monoclinic hafnia in P21/c, No. 14, Cu–Sn complex (Cu(i)–Sn(Hf)), charge 0, spin 1/2, about C1 symmetry, nucleus: O with 1 Cu at 2.03 Å and 3 Hf at 2.12 to 2.18 Å, 2.58 Å from the atom with the most spin; DD-PBE0 on HSE06 geometries (remark: this charge is never the stable one); isotropic ¹⁷O hyperfine coupling a -103 MHz; axial ¹⁷O hyperfine coupling b (A∥ = a + 2b) -13.0 MHz; quadrupole coupling eQVzz/h of ¹⁷O -2.36 MHz; net spin on the atom (in its Voronoi cell) 0.094 electrons
HZO in Pc, No. 7, Y at the Hf position (Y(Hf)), polar orthorhombic phase, Hf and Zr in alternate (001) planes, charge +1, spin 1, about C1 symmetry, nucleus: O with 2 Zr at 2.11 to 2.16 Å, 1 O at 2.29 Å and 1 Y at 2.35 Å, 4.38 Å from the atom with the most spin; DD-PBE0 on HSE06 geometries (remark: a lower, rearranged state exists; the defect's images may have set the spin's place); isotropic ¹⁷O hyperfine coupling a -25.4 MHz; axial ¹⁷O hyperfine coupling b (A∥ = a + 2b) -41.7 MHz; quadrupole coupling eQVzz/h of ¹⁷O -8.75 MHz; net spin on the atom (in its Voronoi cell) 0.531 electrons
cubic magnesium oxide in Fm-3m, No. 225, vacancy–B complex (V(O)–B(Mg)), charge +2, spin 1/2, about Cs symmetry, nucleus: O with 6 Mg at 2.06 to 2.17 Å, 3.67 Å from the atom with the most spin, mean of 2 alike; PBEsol on HSE06 geometries; isotropic ¹⁷O hyperfine coupling a -17.6 MHz; axial ¹⁷O hyperfine coupling b (A∥ = a + 2b) -2.61 MHz; quadrupole coupling eQVzz/h of ¹⁷O -0.65 MHz; net spin on the atom (in its Voronoi cell) 0.019 electrons
wurtzite zinc oxide in P63mc, No. 186, Cu–Al complex (Cu(Zn)–Al(Zn)), charge +1, spin 1/2, about Cs symmetry, nucleus: O with 1 Al at 1.77 Å, 2 Zn at 2.01 to 2.02 Å and 1 Cu at 2.18 Å, 2.18 Å from the atom with the most spin; HSE06 hybrid DFT; isotropic ¹⁷O hyperfine coupling a 0.50 MHz; axial ¹⁷O hyperfine coupling b (A∥ = a + 2b) -1.48 MHz; quadrupole coupling eQVzz/h of ¹⁷O 0.96 MHz; field-gradient asymmetry η 0.31; net spin on the atom (in its Voronoi cell) 0.004 electrons; net p spin on the atom (in its PAW sphere) 0.004 electrons
α-Al2O3 in R-3c, Hf on Al's site next to Si on Al's site, charge +1, spin 1/2, about C3 symmetry, nucleus: O with 1 Si at 1.68 Å and 3 Al at 1.91 to 2.10 Å, 1.68 Å from the atom with the most spin, mean of 3 alike; DD-PBE0 on HSE06 geometries (remark: this charge is never the stable one); isotropic ¹⁷O hyperfine coupling a -28.1 MHz; axial ¹⁷O hyperfine coupling b (A∥ = a + 2b) -4.50 MHz; quadrupole coupling eQVzz/h of ¹⁷O -3.48 MHz; net spin on the atom (in its Voronoi cell) 0.025 electrons
β-Ga2O3 in C2/m, Hg on Ga's site, charge +1, spin 1, on the Ga site with 6 O at a mean 2.00 Å, about Cs symmetry, nucleus: O with 3 Ga at 1.89 to 2.08 Å and 1 Hg at 2.20 Å, 2.2 Å from the atom with the most spin, mean of 2 alike; PBEsol on HSE06 geometries; isotropic ¹⁷O hyperfine coupling a -16.7 MHz; axial ¹⁷O hyperfine coupling b (A∥ = a + 2b) -15.8 MHz; quadrupole coupling eQVzz/h of ¹⁷O -2.89 MHz; net spin on the atom (in its Voronoi cell) 0.192 electrons
m-zirconium dioxide, O–Si complex (O(i)–Si(Zr)), charge -1, spin 1/2, about C1 symmetry, nucleus: O with 3 Zr at 2.01 to 2.16 Å and 1 O at 2.29 Å, 2.29 Å from the atom with the most spin; PBEsol on HSE06 geometries (remark: this charge is never the stable one); isotropic ¹⁷O hyperfine coupling a -4.96 MHz; axial ¹⁷O hyperfine coupling b (A∥ = a + 2b) -7.73 MHz; quadrupole coupling eQVzz/h of ¹⁷O 1.92 MHz; net spin on the atom (in its Voronoi cell) 0.046 electrons
alpha-quartz silica, Na–S complex (Na(i)–S(O)), charge 0, spin 1/2, about C1 symmetry, nucleus: O with 2 Si at 1.61 Å, 3.63 Å from the atom with the most spin; r2SCAN on HSE06 geometries (remark: in a test radical the isotropic part was over 25% off the all-electron value); isotropic ¹⁷O hyperfine coupling a -9.41 MHz; axial ¹⁷O hyperfine coupling b (A∥ = a + 2b) -1.41 MHz
hexagonal lanthana, Ge at the La position (Ge(La)), charge -2, spin 1/2, about C1 symmetry, nucleus: O with 1 Ge at 1.94 Å and 3 La at 2.37 to 2.55 Å, 1.94 Å from the atom with the most spin; HSE06 hybrid DFT (remark: this charge is never the stable one); isotropic ¹⁷O hyperfine coupling a -7.84 MHz; axial ¹⁷O hyperfine coupling b (A∥ = a + 2b) -9.99 MHz; quadrupole coupling eQVzz/h of ¹⁷O -2.68 MHz; field-gradient asymmetry η 0.40; net spin on the atom (in its Voronoi cell) 0.072 electrons; net s spin on the atom (in its PAW sphere) 0.001 electrons
tetragonal germania, Tc at the Ge position (Tc(Ge)), charge +2, spin 1/2, about D2h symmetry, nucleus: O with 3 Ge at 1.88 to 1.93 Å, 3.33 Å from the atom with the most spin, mean of 4 alike; PBEsol on HSE06 geometries; isotropic ¹⁷O hyperfine coupling a -0.71 MHz; axial ¹⁷O hyperfine coupling b (A∥ = a + 2b) -0.34 MHz; quadrupole coupling eQVzz/h of ¹⁷O 7.66 MHz; net spin on the atom (in its Voronoi cell) 0.001 electrons
zircon-type ZrSiO4, F–F complex (F(O)–F(O)), charge +1, spin 1/2, about C2 symmetry, nucleus: O with 1 Si at 1.63 Å and 2 Zr at 2.16 to 2.24 Å, 2.24 Å from the atom with the most spin, mean of 2 alike; PBEsol on HSE06 geometries (remark: this charge is never the stable one); isotropic ¹⁷O hyperfine coupling a 1.58 MHz; axial ¹⁷O hyperfine coupling b (A∥ = a + 2b) -0.33 MHz; quadrupole coupling eQVzz/h of ¹⁷O -2.65 MHz; net spin on the atom (in its Voronoi cell) 0.005 electrons
InGaZnO4 in P2/m, N on O's site next to a vacancy of In, Ga and Zn ordered in rows, charge -1, spin 1/2, on the In site with 6 O at a mean 2.19 Å and the O site with 1 Ga and 3 In at a mean 2.15 Å, about C1 symmetry, nucleus: O with 1 N at 1.35 Å, 1 Zn at 2.10 Å and 1 In at 2.31 Å, part of the defect, 1.35 Å from the atom with the most spin; HSE06 hybrid DFT (remark: this charge is never the stable one); isotropic ¹⁷O hyperfine coupling a -32.9 MHz; axial ¹⁷O hyperfine coupling b (A∥ = a + 2b) -45.5 MHz; quadrupole coupling eQVzz/h of ¹⁷O -11.5 MHz; field-gradient asymmetry η 0.32; net spin on the atom (in its Voronoi cell) 0.254 electrons; net s spin on the atom (in its PAW sphere) 0.005 electrons
bixbyite yttria, vacancy–Ge complex (V(Y)–Ge(Y)), charge -1, spin 1/2, on the Y site with 6 O at a mean 2.28 Å and the Y site with 6 O at a mean 2.28 Å, about C1 symmetry, nucleus: O with 1 Ge at 1.81 Å and 3 Y at 2.49 to 2.67 Å, 2.68 Å from the atom with the most spin; HSE06 hybrid DFT (remark: this charge is never the stable one); isotropic ¹⁷O hyperfine coupling a -11.2 MHz; axial ¹⁷O hyperfine coupling b (A∥ = a + 2b) -10.6 MHz; quadrupole coupling eQVzz/h of ¹⁷O -6.51 MHz; field-gradient asymmetry η 0.11; net spin on the atom (in its Voronoi cell) 0.058 electrons; net s spin on the atom (in its PAW sphere) 0.002 electrons